Computed values

At the PET-OMAD-S (machine-learned potential) level, Na2Ag3Cl5 [C2/m] shows a formation energy from the elements of -0.98 eV/atom.

According to r²SCAN, Sn3GeO8 [I-42m] has a formation energy from the elements of -1.71 eV/atom.

According to PET-OMat-S+D3(BJ) (machine-learned potential), a neutral native Bi interstitial (Bi(i)) in demicheleite-(Cl) (BiSCl) (24-atom host supercell, chemical potentials taken from the elemental phases) has a defect formation energy of 1.92 eV.

According to vdW-DF-C09, a (010) slab of AgAl3 [R-3m] (7.2 Å thick film) has an average DOS within approximately ±0.2 eV of the Fermi level of 0.300 states/eV per atom.